{"formula": "Si(001)/Si4O5N2 interface", "case": "Si dangling bond (backed by three Si, a model of the Pb1 centre) near the interface, 1.0 Å into the Si from interface 2, total charge 0, reaction: Si-F → bare Si + F in a nearby bond", "xc": "HISS + transition-state theory with a kT/h prefactor", "remark": "one path at one site in one model; the bonds that change differ from those named; may include a change elsewhere in the stack; not checked against measurements", "log10 of the forward rate in s⁻¹ at 125 °C": -20.4, "log10 of the forward rate in s⁻¹ at 400 °C": -6.5}